Simulation summary

1. Bi1 Ca5 Si2 (Fmmm), neutral Ca interstitial, 32 atoms per supercell: v2-sregTM (remark: doubtful: the average over energy may be far from the value at the Fermi level itself, and can even change the other way) density of states N(E) averaged over approximately E_F ± 0.4 eV 0.432 states/eV per atom
2. C4 Hf5 N1(001) surface (I4/m), thickness t = 4.6 Å: optPBE-vdW density of states N(E) averaged over approximately E_F ± 0.2 eV 0.316 states/eV per atom
3. Zn3SnSi2O9 (C2): PBEsol heat of formation -1.96 eV atom⁻¹
4. ordered CdSe0.25S0.25Te0.5 (I-4): PBEsol heat of formation -0.47 eV atom⁻¹
5. Al6 As3 P2 Sb1 (Pmm2): PBEsol unit-cell edge length a 4.023 Å, b 4.023 Å, unit cell dimension c 17.02 Å
6. NaCl-type InTe: optB86b-vdW density of states N(E) averaged over approximately E_F ± 0.4 eV 0.457 states/eV per atom
7. La5In2As (I4/mcm), Sb substituting for As, 1 in 4: PBEsol density of states N(E) averaged over approximately E_F ± 0.4 eV 0.998 states/eV per atom
8. V2CGe (R3m): vdW-DF2 density of states N(E) averaged over approximately E_F ± 0.2 eV 0.689 states/eV per atom, Fermi velocity averaged over the Fermi surface 2.843 10⁵ m/s